rev-vdW-DF2 run on Cl3IMoO (No. 1) finished: ⟨dNN⟩ for I = 2.693 Å